| crystal | space group | case | functional | remark | ε(0) | experiment |
|---|---|---|---|---|---|---|
| Rb2CdF2Cl2 | I4/mmm | - | GGA-PBEsol | - | 7.2 | - |
| Cu2ZnSiS4 | Pc | +2% uniaxial strain along [100] | r²SCAN | - | 8.9 | - |
| In2Al2P3As | Fmm2 | - | GGA-PBEsol | - | 12.5 | - |
| CaHN | Pnma | - | GGA-PBEsol | - | 32.2 | - |
| Li2ClI | I-42d | +1.5% biaxial strain in the (001) plane | r²SCAN | - | 5.1 | - |
| moganite (silica) | #15 | +3% biaxial strain in the (100) plane, other dimensions held | r²SCAN | - | 4.2 | unstrained SiO2 (amorphous, fused quartz): static permittivity = 3.78 (at 1 kHz) |
| KNaCa2Cl2Br4 | #38 | - | r²SCAN | - | 7.8 | - |
| rhombohedral LaGaO3 | R-3c | +3.6% biaxial strain in the (0001) plane, other dimensions held | GGA-PBEsol | - | 54.2 | unstrained LaGaO3 (perovskite, Pnma): static permittivity = 25 (298 K) |
| rubidium hydrosulfide | #63 | +1% biaxial strain in the (001) plane | r²SCAN+D3(BJ) | - | 5.6 | - |
| Ca4SSe3 | #65 | -3.6% biaxial strain in the (001) plane | r²SCAN | - | 10.5 | - |
| AgAl2AsSe2 | #119 | - | GGA-PBEsol | doubtful | 10.2 | - |
| TaNO | #12 | -1.6% biaxial strain in the (001) plane | r²SCAN | - | 30.8 | - |
| RhAsSe | #198 | - | r²SCAN+D3(BJ)-ATM | - | 22.3 | - |
| Cs2MgPbSeS3 | #8 | - | GGA-PBEsol | doubtful | 8.9 | - |
| Ba2SrH3O3Br3 | #146 | - | GGA-PBEsol | - | 10.0 | - |
| Rb2AuCl | R3m | - | GGA-PBEsol | - | 6.1 | - |
| LiAgIn2S4 | I-4 | on the lattice of LiAgGa2S4 | r²SCAN | - | 8.3 | - |
| Cs2LiTlCl6 | #225 | +1.5% biaxial strain in the (001) plane | r²SCAN | - | 26.1 | - |
| Sr4TiSnO8 | #12 | - | r²SCAN+D3(BJ)-ATM | - | 24.0 | - |
| Ba4Tl3InSb4 | #8 | - | GGA-PBEsol | doubtful | 18.8 | - |
| KAuC2 | P42/mmc | - | r²SCAN | - | 8.5 | - |
| SiN3Cl | #11 | - | GGA-PBEsol | - | 6.5 | - |
| LaSeCl | #62 | - | r²SCAN+D4 | - | 17.9 | - |
| Mg4TaNbN6 | #8 | +2.4% biaxial strain in the (100) plane, other dimensions held | r²SCAN | - | 10.4 | - |
| RaInO6I | #149 | - | r²SCAN | - | 9.4 | - |
| Mg2SnGeAs2P2 | #5 | - | r²SCAN | - | 11.4 | - |
| Ca4ScGa5O13 | #82 | - | r²SCAN | doubtful: the cells may differ in a second way, such as a distortion that only some of them made, so their differences needn't come from the stated change | 8.1 | - |
| Mg3HgS4 | #215 | +3% biaxial strain in the (110) plane | r²SCAN | - | 9.1 | - |
| β′-MoO3 | P21/c | +2% biaxial strain in the (001) plane | GGA-PBEsol | doubtful | 43.8 | unstrained MoO3 (Pnma): static permittivity = 35 (298 K) |
| KRbTiF4Cl2 | #8 | - | GGA-PBEsol | - | 8.7 | - |
| SrHfO3 | Cmcm | - | r²SCAN | - | 35.9 | SrHfO3 (Pnma): static permittivity = 28 (single crystal) |
| Cs2LiAuF6 | #139 | - | r²SCAN | - | 11.3 | - |